Calculated properties

At the DFT (r2SCAN) level, Fe12Pd4N3 (P4/mmm, #123) shows a mean atomic volume of 12 Å³/atom.
At the DFT (r2SCAN) level, MgPtSn2 (P-3m1, #164) shows a mean atomic volume of 25 Å³/atom.
At the DFT (r2SCAN) level, Sc3O5 (Pc) shows a ρ_calc of 3.84 g/cm3, an energy relative to the most stable decomposition products of 76 meV per atom and an energy of cohesion of 6.83 eV per atom.
In the lab, TiTe2 (P-3m1) shows a density of 6.34 g/cm³ (hexagonal) and a cohesive energy of 3.84 eV per atom (heats of formation). At the r2SCAN+rVV10 level, 1T-TiTe2 (P-3m1) shows a ρ_calc of 6.14 g/cm3, an energy of cohesion of 4.14 eV per atom and a D(EF) of 0.416 per eV per atom.
According to DFT (r2SCAN), a B2 VRu(211) slab has an E_surf of 2.7 J/m².
At the DFT (r2SCAN) level, Sc8CrCo15 (R-3m, #166) shows a net spin moment of 0.8 μ_B/atom.
According to r2SCAN+rVV10, TbInZrS5 (Cmc2_1, #36) has a mean atomic volume of 22 Å³/atom.
According to r2SCAN+U, NiFeHfO5 (Pmmn, #59) has a ρ_calc of 7.27 g/cm3 and an energy relative to the most stable decomposition products of 201 meV per atom.
According to PET-MAD, harmonic, on a structure that the potential relaxed and DFT didn't, Pt3CTe (Pc, #7) has a lowest zone-center optical phonon frequency (MLIP, imaginary shown as negative) of -10 cm-1, a highest Γ-point phonon frequency without LO-TO splitting (machine-learning potential) of 1677 cm-1, a minimum phonon frequency over cell-doubling q-points with a machine-learned interatomic potential (negative values denote imaginary frequencies) of -10 cm-1 and a highest phonon wavenumber calculated with a machine-learning force field of 1694 cm-1.
According to DFT (r2SCAN), CsBiMoSe5 (P1, #1) has an E_f of -0.7 eV per atom.
At the the free ion's multiplets level, Cs3Eu2Cl9 (P-3m1, #164) shows a free-ion μ_eff of the f ion at 300 K of 3.1 Bohr magnetons.
At the DFT (r2SCAN) level, Mg3IrO6 (P-31c) (remark: the magnetic order is undecided) shows a net spin moment of 0.0 μ_B/atom.